Computed values

formula  symmetry  theory  result
Sr4CaAl9  R-3m  r²SCAN  shear modulus μ 33.5 GPa; E 81.1 GPa; ν 0.21; density ρ 3.02 g/cm³; B 46.4 GPa; universal anisotropy index A^U 0.45
CaFe2Al2C  P4/mmm  r²SCAN  average spin moment ms per Fe site including the moments it induces 1.64 μ_B